Computed values

amorphous SiO2 with 4.1 OH groups per square nanometer, reaction OH* + EtSH → SEt* + H2O (surface group's replacement), surface cell area 1.45 nm²
functional: transition-state theory on RPBE//r2SCAN+rVV10
remark: not checked against measurements; one patch of a glass that a learned potential made
log10 of the rate of crossing the barrier in s⁻¹ (from the gas at 1 Torr, per free site, 100 °C): -24.3
log10 of the rate of crossing the barrier in s⁻¹ (from the gas at 1 Torr, per free site, 200 °C): -19.1
log10 of the rate of crossing the barrier in s⁻¹ (from the gas at 1 Torr, per free site, 300 °C): -15.7
log10 of the rate of crossing the barrier in s⁻¹ (from the gas at 1 Torr, per free site, 400 °C): -13.3

clean Si(001)-2×1, reaction GeH3CH3(g) → GeH2CH3* + H* (dissociative adsorption) at neighbouring atoms of two dimers in one row (bare Si and bare Si), 2.36 nm² cell
functional: transition-state theory on rev-vdW-DF2//r2SCAN+rVV10
remark: r2SCAN+rVV10 missed its lab check on barriers
log10 of the rate of crossing the barrier in s⁻¹ (from the gas at 1 Torr, per free site, 400 °C): 3.5
log10 of the rate of crossing the barrier in s⁻¹ (from the gas at 1 Torr, per free site, 600 °C): 3.2
log10 of the rate of crossing the barrier in s⁻¹ (from the gas at 1 Torr, per free site, 800 °C): 3.1
log10 of the rate of crossing the barrier in s⁻¹ (from the gas at 1 Torr, per free site, 1000 °C): 3.0
log10 of the rate constant of crossing the barrier in s⁻¹ (from the adsorbed state, 400 °C): 10.0
log10 of the rate constant of crossing the barrier in s⁻¹ (from the adsorbed state, 600 °C): 10.6

Si0.5Ge0.5(100) (2×1) reconstruction with one F on each atom of the dimers, etch step F2(g) → F (on a further Ge) + F (on a further Si), with the surface's Ge-Si parted (the first reaction of F2 near the Si-Ge back bond of (*Ge)SiF3; once the site has reacted with 2 F2), at a site where one Ge atom starts bonded to Si at 2.36, Ge at 2.43, Ge at 2.44, Ge at 2.45 Å, 1.22 nm² cell
functional: transition-state theory on rev-vdW-DF2//r2SCAN+rVV10
remark: r2SCAN+rVV10 missed its lab check on barriers; another bond may react more easily; one random arrangement of the alloy; the saddle may be that of another motion
log10 of the rate of crossing the barrier in s⁻¹ (from the gas at 1 Torr, per free site, 25 °C): 2.9
log10 of the rate of crossing the barrier in s⁻¹ (from the gas at 1 Torr, per free site, 250 °C): 3.1
log10 of the rate of crossing the barrier in s⁻¹ (from the gas at 1 Torr, per free site, 600 °C): 3.3

otherwise H-passivated Ge(110) surface, reaction H2S(g) → SH* + H* (dissociative adsorption) at two bonded surface atoms (bare Ge and bare Ge), surface cell area 1.36 nm²
functional: transition-state theory on rev-vdW-DF2//r2SCAN+rVV10
remark: r2SCAN+rVV10 missed its lab check on barriers
log10 of the rate of crossing the barrier in s⁻¹ (from the gas at 1 Torr, per free site, 300 °C): 2.8
log10 of the rate of crossing the barrier in s⁻¹ (from the gas at 1 Torr, per free site, 400 °C): 2.6
log10 of the rate of crossing the barrier in s⁻¹ (from the gas at 1 Torr, per free site, 500 °C): 2.6
log10 of the rate constant of crossing the barrier in s⁻¹ (from the adsorbed state, 300 °C): 8.7
log10 of the rate constant of crossing the barrier in s⁻¹ (from the adsorbed state, 400 °C): 9.3
log10 of the rate constant of crossing the barrier in s⁻¹ (from the adsorbed state, 500 °C): 9.7